HSE06 run on Cs2Mo3As3 (P-6m2), Ge dopant on an As site (site 2 of 2), 1/12 substitution finished: DOS near EF (about ±0.4 eV) = 0.305 states/eV per atom